{"compound": "undercoordinated O with one Si neighbor near the interface of amorphous SiO₂ on monolayer MoS₂", "system": "a-SiO₂ side of interface 1, d = 0.5 Å", "method": "HISS", "remark": "one site in one model; includes a wider rearrangement of the stack; not converged with the cell's size; the same calculation in HSE06 missed its lab check", "effective U for charge state 0 [eV]": -0.59}
{"compound": "a-InGaZnO₄ at a low density of 4.75 g/cm³", "system": "Ga atom (bonded to 4 O; 3.75 Å from the defect) at an O vacancy holding one H (charge +1; as H on metal; the missing O was bonded to 2 In and 1 Ga; nearest metals Ga at 1.8 Å, In at 2.3 Å, In at 2.4 Å, Ga at 3.3 Å and Zn at 3.4 Å)", "method": "LAK on r2SCAN geometries", "remark": "such values missed their lab check; a learned potential made the glass", "quadrupole interaction constant C_Q of the ⁷¹Ga nucleus [MHz]": 25.0}
{"compound": "aqueous reaction CH3C(O)OOH + H15FSi10 (SMILES F[Si]12[SiH2][SiH]3[SiH2][SiH]([SiH2][SiH]([SiH2]3)[SiH2]1)[SiH2]2) → CH3COOH + H15FOSi10 (SMILES F[Si]12O[SiH2][SiH]3[SiH2][SiH]([SiH2][SiH]([SiH2]3)[SiH2]1)[SiH2]2)", "system": "undissociated solutes at 1 mol L⁻¹ in pure water, no explicit solvent molecules", "method": "ωB97M-V/SMD//B3LYP-D4", "remark": "checked against only a few measurements", "ΔG of reaction (25 °C) [kJ mol⁻¹]": -502.9, "reaction electronic energy [kJ mol⁻¹]": -508.7}
{"compound": "polar dissociation of an isolated Si₃H₈ molecule to SiH(SiH₃)₂⁺ and H⁻ by electron impact", "method": "ωB97M-V//ωB97X-D3(BJ)", "remark": "not checked against measurements", "0 K thermochemical threshold energy [eV]": 10.18}
{"compound": "Si(001)-(2×1) with no spectator adsorbates around the reaction site", "system": "reaction SiCl3* → SiCl2* + Cl* (decomposition of an adsorbed fragment; the group's Cl moves to a surface Si atom that is two bonds from its site, and its Si atom bonds to a surface Si atom that is two bonds from its site) at the two atoms of one dimer (Si-SiCl3 and Si-Cl), in-plane supercell area 2.36 nm²", "method": "r2SCAN+rVV10", "ZPE correction to the barrier [eV]": -0.02}
{"compound": "decomposition of adsorbed MoO(NH₂)(OH) to adsorbed MoO(NH₂) and OH over the Mo/N-terminated (001) surface of β-Mo₂N", "method": "rev-vdW-DF2", "breaking Mo-O bond distance at the TS [Å]": 3.06, "rigid-slab imaginary frequency at the first-order saddle point, given as a positive number [1/cm]": 111, "net Bader charge of the adsorbate at the transition state [e]": -1.14, "ZPE(TS) − ZPE(reactant state) [eV]": -0.04}
{"compound": "the gas-phase reaction Fe(CO)4(PMe3) → Fe(CO)4 + PMe3", "method": "PBE0-D3(BJ)", "remark": "this method missed its lab check; a ground state's spin is unsure", "BDE at 298 K [kJ mol⁻¹]": 204.3, "reaction entropy at a temperature of 298 K and a pressure of 1 bar [J/(mol K)]": 208}
{"compound": "O-site N in amorphous In-Ga mixed oxide ([In]:[Ga] = 2:1)", "system": "O site originally coordinated by four In atoms at 2.08, 2.14, 2.15 and 2.40 Å", "method": "DD-PBE0", "remark": "a learned potential made the glass; not checked against measurements, and a related check on crystals missed; one site in one model", "reaction energy Er for occupying the vacant O site from ½N₂ (charge state going from 0 to -1, electron chemical potential at the CBM, negative if downhill) [eV]": 0.51, "reaction energy Er for occupying the vacant O site from ½N₂ (charge state going from +2 to -1, electron chemical potential at the CBM, negative if downhill) [eV]": 0.19}
{"compound": "bare (111)-oriented rhodium surface", "system": "I atom (bonded to 3 Rh of the surface; one of 3 alike) of reacted SiI4 (split into ISi (on Rh) and 3 × I (on Rh)), adsorbate coverage of 1.01 per nm²", "method": "PBEsol ΔSCF on r2SCAN+rVV10 geometries", "remark": "its lab check passed, but had no case like this; other products may be lower", "iodine 3d5/2 electron binding energy below the Fermi level after calibration against a single experimental peak [eV]": 619.76}
{"compound": "alpha-Al₂O₃", "space_group": "R3̄c", "system": "interstitial O (Oᵢ), charge +1, spin 1/2, about C1 symmetry, nucleus: O with 1 O at 1.33 Å and 1 Al at 1.76 Å, part of the defect and with the most spin", "method": "r2SCAN on HSE06 geometries", "remark": "in a test radical the isotropic part was over 25% off the all-electron value", "isotropic part of the ¹⁷O hyperfine tensor [MHz]": -65.9, "¹⁷O axial hyperfine parameter b with A∥ = a + 2b [MHz]": -95.0}
{"compound": "single interstitial Mo atom in a-Si₂N₂O", "system": "total charge +1, sample mean over the set of cells", "method": "r2SCAN+rVV10 on r2SCAN geometries", "remark": "not checked against measurements; a learned potential made the glass; the guest binds to a flaw of the glass in some cells; an electronic state is unsure", "barrier to diffuse 10 Å from its lowest-energy site [eV]": 3.34}
{"compound": "bimolecular surface reaction of Al(CH₃)₂ and RuCl₂(CO)₃ adsorbates to Al(CH₃)₂Cl and RuCl(CO)₃ adsorbates on the (0001) face of ruthenium", "method": "RPBE//rev-vdW-DF2", "remark": "only an estimate, as no saddle converged", "ETS − EIS, with the reactants adsorbed separately as the initial state [eV]": 0.58}
{"compound": "gas-phase reaction SiF2(CH3)2 → SiF2(CH2)(CH3) + H", "method": "ωB97M(2)//PBE0-D3(BJ)", "remark": "not checked against measurements", "298 K enthalpy of reaction [kJ mol⁻¹]": 431.5}
{"compound": "atomic O adsorbed on diamond(100)-(2×1), with one H on each dimer atom", "system": "coverage 0.99 per nm², reacted: OH (with H from the surface, on C)", "method": "r2SCAN+rVV10", "adsorption energy contribution from nonlocal vdW correlation [eV]": -0.10}
{"compound": "P substituted for Cu at the (211) twin boundary of θ-phase CuAl₂", "system": "replacing Cu at the most compressed boundary site, coverage of one solute atom per 0.74 nm²", "method": "DFT (r2SCAN)", "remark": "not checked against measurements", "impurity segregation energy with respect to a substitutional lattice site in bulk CuAl₂ (negative if bound) [eV]": -0.05}
{"compound": "wurtzite ZnO alloyed with Cd at 50% of the cation sites", "system": "0 GPa, Zn₂₄Cd₂₄O₄₈ quasirandom supercell, single configuration, one polar domain", "method": "r2SCAN+rVV10", "remark": "the gap is narrow, which makes responses unsure", "e33^clamped-ion [C/m2]": -0.64, "internal-strain contribution to the piezoelectric constant e33 [C/m2]": 2.27, "unrelaxed-ion elastic constant C33 [GPa]": 252}
{"compound": "amorphous oxide of In and Ga in the atomic ratio 1:5", "system": "O atom (bonded to 1 In and 2 Ga; 2.81 Å from the defect) at an O vacancy holding one H (charge +1; as H on metal; the missing O was bonded to 3 Ga; nearest metals Ga at 1.9 Å, Ga at 2.1 Å, Ga at 2.3 Å, In at 3.0 Å and Ga at 3.4 Å)", "method": "LAK on r2SCAN geometries", "remark": "such values missed their lab check; a learned potential made the glass; the sign means little, as η is near 1", "¹⁷O QCC (C_Q) [MHz]": -5.02}
{"compound": "a-SiO₂ (4.1 Si-CH₃/nm²)", "system": "Ga atom (in a molecule with no bond to the surface; bonded to 3 C) of intact adsorbed GaEt3, adsorbate coverage of 0.69 per nm²", "method": "HSE06 ΔSCF on r2SCAN+rVV10 geometries", "remark": "not checked against measurements; one small patch, and a learned potential made the glass", "core-level Ga 2p3/2 binding-energy shift (relative to Ga bonded to 3 C in gaseous GaEt3) [eV]": -1.52}
{"compound": "ion-pair dissociation of gaseous SnBr into Sn⁺ and Br⁻ by electron impact", "method": "PBE0-D3(BJ)//ωB97X-D3(BJ)", "remark": "not checked against measurements", "0 K thermochemical threshold energy [eV]": 7.30}
{"compound": "the gas-phase dissociative electron attachment e⁻ + TeCl(NCO) → TeCl⁻ + NCO", "method": "PBE0-D3(BJ)//ωB97X-D3(BJ)", "remark": "not checked against measurements", "0 K thermochemical threshold energy [eV]": 0.23}
{"compound": "single interstitial Ru atom in a-HfO₂", "system": "q = +4 e, Fermi level in mid-gap, arithmetic mean over the global-minimum sites of the cells", "method": "r2SCAN+rVV10 on r2SCAN geometries", "remark": "not checked against measurements; a learned potential made the glass", "solution energy relative to bulk Ru [eV]": 4.23, "solution energy referenced to the isolated Ru atom [eV]": -2.44}
{"compound": "amorphous Ga2O3", "system": "reaction Ga-O + H2O → Ga-OH + H-O of one molecule with one Ga-O bond, at one 1.84 Å bond picked as typical, with the attacked Ga bonded to 5 O, and the leaving O to 3 Ga at angles of 99° and 129° to the bond", "method": "r2SCAN on r2SCAN+rVV10 geometries", "remark": "barely checked against measurements; a learned potential made the glass; other bonds change too; probably about 0.2 eV too low, to judge by coupled cluster on molecules; the search is unsure in glasses with a metal; the attacked bond doesn't fully break", "E(TS) − E(free molecule) − E(empty glass) [eV]": 1.27}
{"compound": "gaseous InH3(py)", "system": "name: trihydrido(pyridine)indium", "method": "binary-encounter-Bethe (BEB) theory on Hartree-Fock orbitals with an ωB97M-V threshold", "remark": "not checked against measurements", "maximum of the total ionization cross section σ_ion(E) for electron collisions [Å²]": 16.8, "electron impact energy at maximum σ_ion [eV]": 75}
{"compound": "N occupying the oxygen site in amorphous 1:3:2 In-Ga-Zn oxide", "system": "original local environment of the O site: 1 Ga at 1.85 Å, 2 In at 2.06 and 2.12 Å, 1 Zn at 2.47 Å", "method": "hybrid DFT (HSE06)", "remark": "a learned potential made the glass; not checked against measurements, and a related check on crystals missed; one site in one model", "(+/-) thermodynamic transition level above the valence band edge [eV]": 1.57}